Simulation summary

[ωB97X-D3(BJ)] gaseous Ag(PMe3)⁺, singlet, cation of: (trimethylphosphine)silver: distance between the silver and phosphorus atoms = 2.374 Å